tetragonal YbRu2P2 (space group I4/mmm) by r²SCAN => net magnetization 0.00 Bohr magnetons per atom
Y2Ni2Pb (space group Cmmm) by r²SCAN => net magnetization 0.00 Bohr magnetons per atom
trigonal Cs2CuSb (space group P3121) by HSEsol => net magnetization 0.00 Bohr magnetons per atom
rhombohedral Hf7Os4Ir5Sn4 (space group R3m) by GGA-PBE => net magnetization 0.00 Bohr magnetons per atom
NaYCu2O4 (space group P21/m) by r2SCAN+rVV10 => net magnetization 0.00 Bohr magnetons per atom
SrSi6N8 (space group Imm2) by r²SCAN => net magnetization 0.00 Bohr magnetons per atom
tetragonal YFe4N4 (space group I4/m) by r²SCAN => net magnetization 0.00 Bohr magnetons per atom
monoclinic Na2FeRuO4 (space group P2/m) by r2SCAN+U (remark: the magnetic order is undecided) => net magnetization 0.00 Bohr magnetons per atom